| Compound | Symmetry | System | Theory | Volume per atom [A^3/atom] |
|---|---|---|---|---|
| Fe3Pt2Pd | Imma | spins ferromagnetic | PBEsol | 13.3 |